* InSeO3F (P-1): vdW-DF3-opt1 effective mass of electrons 0.69 m0
* SbSeO, sheet: GGA-PBEsol CBM depth below vacuum 3.62 eV
* Sr$_2$MgRhO$_6$ (R$\bar{3}$, No. 148), Eu$_{Sr}$, 1 in 6: r2SCAN meta-GGA (remark: not the ground state) DOS near E$_F$ (about ±0.4 eV) 0.293 states/eV per atom, spin polarisation of the electronic states near the Fermi level -41.21 %, total magnetization of the cell 14.42 μ_B, largest local spin magnetic moment μ$_{spin}$ 6.207 μ_B
* LaIr4B4 (P42/n), (001) surface, 4.0 Å film: HSE06 hybrid DFT theoretical VBM–CBM gap 0.00 eV
* tetragonal PTO, Li$_{Ti}$, 1 in 6: r2SCAN meta-GGA a-axis lattice constant 3.804 Å, c lattice constant 4.589 Å, average nearest-neighbor distance at the 5-coordinate dopant site 2.162 Å, relative change in mean atomic volume 0.208 %
* Mg$_2$Tl (P$\bar{6}$2m, No. 189): rVV10+SOC DOS near E$_F$ (about ±0.2 eV) 0.423 states/eV per atom
* Nb$_4$ZnSi (101) surface (P4/mcc, No. 124), 7.8 Å film: OFR2 (remark: doubtful: it includes the strain energy of another functional's geometry) surface energy γ 2.43 J m⁻²
* ordered Hg$_{0.75}$Zn$_{0.25}$Te (100) surface (I$\bar{4}$2m, No. 121), 6.4 Å film: GGA-PBEsol (remark: doubtful: the cells may differ in a second way, such as a distortion that only some of them made, so their differences needn't come from the stated change) surface energy γ 0.45 J m⁻²
* Ca3RhCu (Pmmn): GGA-PBEsol (remark: without LO-TO splitting) highest optical phonon frequency at Γ 218 1/cm
* AuAsO$_4$ (I$\bar{4}$, No. 82): PBEsol+D3(BJ) theoretical VBM–CBM gap 1.90 eV
* RbTlS (110) surface (C2/m, No. 12), 16.8 Å film: GGA-PBEsol mean nearest-neighbor separation 2.904 Å, vertical distance between the film's topmost and bottommost nuclei 16.06 Å, shortest interatomic distance 2.658 Å
* USb$_2$O$_6$ (C2/m, No. 12), atomically thin sheet, 1 layer: r²SCAN+D4 energy of cleavage 0.52 J m⁻²
* TiAl3N4 (I4/mmm), Pb substituting for Ti, 12.5% Pb: HSE06 hybrid DFT (remark: doubtful: the cell isn't fully relaxed) DOS near E$_F$ (about ±0.4 eV) 0.204 states/eV per atom
* Y$_2$Au$_3$Zn$_4$Al (P$\bar{4}$m2, No. 115), Ag$_{Zn}$ (site 3 of 3), 1 in 16: PET-OMat-S (machine-learned potential) substitutional energy 0.49 eV
* ScPd (Pm$\bar{3}$m, No. 221), Ag$_{Pd}$, 3.12% Ag: r2SCAN meta-GGA a-axis lattice constant 3.297 Å, average nearest-neighbor distance at the 8-coordinate dopant site 2.894 Å, relative change in mean atomic volume 0.436 %
* ordered HfTe$_{0.5}$S$_{1.5}$ (P$\bar{3}$m1, No. 164): HSE06+D3(BJ) (remark: doubtful: it includes the strain energy of another functional's geometry) mixing enthalpy with respect to P$\bar{3}$m1 HfS$_2$ and P$\bar{3}$m1 HfTe$_2$ 24.99 meV per atom
* PtPdTe$_3$Se (P3m1, No. 156), atomically thin sheet, 1 layer: HSE06+D3(BJ) (remark: doubtful) E$_{vac}$ − E$_F$ 5.21 eV
* 1T-niobium ditelluride, atomically thin sheet, 2 layers: rVV10 E$_{vac}$ − E$_F$ 4.77 eV
* HfTiSi (10$\bar{1}$0) surface (P$\bar{6}$2m, No. 189), 18.0 Å film: HISS E$_{vac}$ − E$_F$ 3.77 eV
* Ag2CuSnSe4 (I-4, tetragonal), (100) face, 11.7 Å thick film: r2SCAN meta-GGA VBM depth below vacuum 5.24 eV
* hafnium ditelluride (HfTe$_2$) (R$\bar{3}$m, No. 166), atomically thin sheet, 2 layers: r²SCAN+D3(BJ) mean nearest-neighbor separation 2.880 Å, distance between the outermost atomic planes 10.46 Å, average interlayer spacing 6.969 Å
* Pd$_5$AuIn$_3$ (P6$_3$/mcm, No. 193): DFT-LDA DOS near E$_F$ (about ±0.4 eV) 0.356 states/eV per atom
* Ti$_4$InGeC$_2$ (P$\bar{6}$m2, No. 187), V$_{Ti}$ (q = 0) (site 1 of 2), 32-atom cell, from the pure elements: r2SCAN meta-GGA ΔE$_f$ 4.71 eV
* CaY$_4$Rh$_5$ (P4/mmm, No. 123): r2SCAN meta-GGA a-axis lattice constant 3.423 Å, c lattice constant 16.99 Å, theoretical density 7.592 g/cm³, mean nearest-neighbor separation 2.925 Å, shortest interatomic distance 2.876 Å
* chalcopyrite-type zinc silicon phosphide, Ru$_{Zn}$, 10% Ru: r2SCAN meta-GGA total magnetization of the cell 2 μ_B, largest local spin magnetic moment μ$_{spin}$ 0.870 μ_B
* Hf5Ru4Co (P4/mmm), (110) surface, 9.1 Å film: HSE06 hybrid DFT (remark: doubtful: it includes the strain energy of another functional's geometry) surface energy γ 2.43 J m⁻²
* Zr$_4$PtIn$_2$Ga (I4/mmm, No. 139): r2SCAN meta-GGA DOS near E$_F$ (about ±0.4 eV) 0.658 states/eV per atom, mixing enthalpy with respect to P4/mmm Zr$_4$PtIn$_3$ and P4/mmm Zr$_4$PtGa$_3$ 16.58 meV per atom
* LuTi2Ir2 (Fmmm): HSE06 hybrid DFT theoretical VBM–CBM gap 0.00 eV
* MoIr (P4/mmm): LDA (VWN) DOS near E$_F$ (about ±0.2 eV) 0.536 states/eV per atom, mean Fermi speed 7.146 10⁵ m/s
* ordered RuCl2.5Br0.5 (Amm2, no. 38), Se dopant on a Cl site (site 1 of 3), 1 out of 20: r2SCAN meta-GGA (remark: doubtful: it includes the strain energy of another functional's geometry) substitutional energy 0.92 eV
* Hf$_2$Fe$_2$IrRhAl$_2$ (P$\bar{4}$m2, No. 115): rev-vdW-DF2 DOS near E$_F$ (about ±0.4 eV) 0.253 states/eV per atom
* Sr3IrO6 (P21/c): SOGGA (remark: not the ground state) theoretical HOMO-LUMO gap 0.000 eV